DFT results

transition-state theory on optB88-vdW//r2SCAN+rVV10 (no better than guessing on published processes) gives the initial uptake of bis(ethylcyclopentadienyl)ruthenium after the inhibitor butanoic acid (100 Pa; a full layer wherever it stays) on bare Ru(0001) versus amorphous Si3N4 with 4.3 NH2 and 4.3 NH per nm² (p_precursor = 10 Pa) (remark: r2SCAN+rVV10 missed its lab check on sticking probabilities; first steps on ideal surfaces, not a film's selectivity; one patch of a glass that a learned potential made; the slab has a lower form; this approach missed its lab check on selectivity; uptake on Ru(0001) is rough; uptake on Si3N4 may be too low) a log10 of the uptake rate on Ru(0001) over that on Si3N4 (150 °C) of 18.0.